compound & system & functional & remark & log10 of the uptake rate on Cu(111) over that on hydroxylated SiC (150 °C) & log10 of the uptake rate on Cu(111) over that on hydroxylated SiC (250 °C) & log10 of the uptake rate on Cu(111) over that on hydroxylated SiC (350 °C) \\
\hline
bare Cu(111) versus 4H-SiC(0001), with one OH on each top Si atom & initial uptake of tetrakis(ethylmethylamido)hafnium with no inhibitor, precursor at 10 Pa & transition-state theory on rev-vdW-DF2//r2SCAN+rVV10 (no better than guessing on published processes) & this method missed its lab check on sticking probabilities; first steps on ideal surfaces, not a film's selectivity; this approach missed its lab check on selectivity; uptake on Cu(111) may be too high & 1.5 & 2.2 & 1.9 \\